DFT results

formula, space group, functional, mean atomic volume [Å3/atom]
SnTiCd2Cu4Se4Te4, "Amm2, #38", DFT (PBEsol), 26.0
barium scandium silicide BaScSi, "P4/nmm, #129", PET-OMat-S (machine-learned potential), 29.7
SnSc8SiGe2S4, "C2/m, #12", MACE-MPA-0 (machine-learned potential), 19.6
potassium sodium niobium oxide K2NaNbO4, "I-4, #82", DFT (PBEsol), 18.9
calcium palladium aluminum germanide Ca3PdAl3Ge2, "P-62m, #189", DFT (LDA), 19.4
Ni6Ru2SiGe3, "Pm, #6", DFT (PBEsol), 12.0
cadmium mercury zinc telluride CdHgZn3Te5, "R3m, #160", r2SCAN+D4, 30.8
BiSb5SeTe8, "Cm, #8", r2SCAN+D3(BJ), 32.8
Fr2NiH3F, Fmm2, DFT (PBEsol), 22.9
barium iridium boride BaIr2B2, "I4/mmm, #139", DFT (PBEsol), 17.3
strontium gold antimonide Sr2Au2Sb, "P4/mbm, #127", DFT (LDA), 26.1
Ga2HgSe2Te2, "C2, #5", DFT (r2SCAN), 29.5
francium silver gold chloride Fr2AgAuCl6, "I4/mmm, #139", hybrid DFT (HSE06), 32.9
MnCoCuNi intermetallic, "Pmmm, #47", DFT (PBEsol), 10.9
Ga4Al5InP4Sb6, Cm, DFT (r2SCAN), 25.9
CoPt3Ni2, Cmmm, DFT (PBEsol), 12.9
CuBaSO, "Pmmm, #47", hybrid DFT (HSE06), 20.2
Pt2CuGa intermetallic, "P4/mmm, #123", DFT (r2SCAN), 14.0
Cd2Zn4S5Te, P3, hybrid DFT (HSE06), 23.1
Pt3Au2Cu4 intermetallic, "C2/m, #12", DFT (r2SCAN), 14.2
niobium chromium boride NbCrB8, "C2/m, #12", SOGGA11, 8.4
CdMgSeTe, "R3m, #160", PBEsol+D3, 29.7
NaPoSeS, F222, DFT (PBEsol), 25.0
calcium cadmium iodide CaCdI4, "C2/m, #12", rVV10, 38.3